DFT results

CsV₃O₆(SeO₃)(TeO₃) [No. 173] was studied in r2SCAN, for one domain at 0 K, where its unsigned longitudinal piezoelectric modulus d in the c direction equals 5.7 pC/N.
Within r2SCAN, for one domain at 0 K, Sr₇H₁₂Br₂ [No. 174] is found to have an unsigned longitudinal piezoelectric modulus d in the c direction of 0.0 pC/N.
Within PBEsol, for one domain at 0 K, K₂GeO₃ [No. 36] is found to have an unsigned longitudinal piezoelectric modulus d in the c direction of 5.2 pC/N.
Within r2SCAN, for one domain at 0 K, Nd₃GaO₆ [No. 36] is found to have an unsigned longitudinal piezoelectric modulus d in the c direction of 0.8 pC/N.
benitoite (BaTiSi₃O₉) was studied in r2SCAN, for one domain at 0 K, where its unsigned longitudinal piezoelectric modulus d in the c direction equals 0.0 pC/N.
Ba(BH₄)Br [No. 160] was studied in r2SCAN, for one domain at 0 K, where its unsigned longitudinal piezoelectric modulus d in the c direction equals 20.0 pC/N.
Within r2SCAN+rVV10, for one domain at 0 K, K₂TeS₂ [No. 36] is found to have an unsigned longitudinal piezoelectric modulus d in the c direction of 14.9 pC/N.
NaLi2Br3 [Cmc21] was studied in r2SCAN, for one domain at 0 K, where its unsigned longitudinal piezoelectric modulus d in the c direction equals 73.4 pC/N.
Ba₂HfWO₇ [No. 40] was studied in r2SCAN+rVV10, for one domain at 0 K, where its unsigned longitudinal piezoelectric modulus d in the c direction equals 9.3 pC/N.
CuGaI₄ [No. 82] was studied in r2SCAN+rVV10, for one domain at 0 K, where its unsigned longitudinal piezoelectric modulus d in the c direction equals 0.0 pC/N.
Mg₃TeO₆ [No. 146] was studied in r2SCAN, for one domain at 0 K, where its unsigned longitudinal piezoelectric modulus d in the c direction equals 2.0 pC/N.
Within r2SCAN+rVV10, for one domain at 0 K, Fe2P-type BaCl₂ is found to have an unsigned longitudinal piezoelectric modulus d in the c direction of 0.0 pC/N.
Ca₇Mg₅Te₄O₂₄ [No. 146] was studied in r2SCAN, for one domain at 0 K, where its unsigned longitudinal piezoelectric modulus d in the c direction equals 14.3 pC/N.
Within PBEsol, for one domain at 0 K, Na₂CaSiO₄ [No. 7] is found to have an unsigned longitudinal piezoelectric modulus d in the c direction of 19.7 pC/N.
Within LDA, for one domain at 0 K, NaAlSiS4 [I-4] is found to have an unsigned longitudinal piezoelectric modulus d in the c direction of 0.0 pC/N.
NaZnF₃ [No. 161] was studied in r2SCAN, for one domain at 0 K, where its unsigned longitudinal piezoelectric modulus d in the c direction equals 10.3 pC/N.